Computed values

Calculations on γ-InSe:As (R3m) with 3.12% of Se replaced by As (5.3 × 10^20 cm^-3) (bulk layered crystal, periodic array of neutral dopants, site beside 3 In (in its layer's lower half, along z), at the undoped r2SCAN+rVV10 lattice, site symmetry 3m, no spin-orbit coupling) with TASK on r2SCAN+rVV10 geometries (remark: the same calculation in HSE06 missed its lab check; another form is close in energy, and other methods may prefer it) yield a computed change in the band gap on doping (between the host-like band edges) of -0.094 eV.
With PBEsol ΔSCF on r2SCAN+rVV10 geometries, we obtain for a C atom (in C2H6N; bonded to 3 H and N; one of 2 alike) of the adsorbed product of the step Ti(NMe2)4 → Ti(NMe2)3* + NMe2* on clean (111) surface of palladium (coverage 0.95 per nm²) (remark: its lab check passed, but had no case like this; the product may have lower forms) a core-level C 1s binding energy (from the Fermi level, calibrated to one measured line) of 284.94 eV.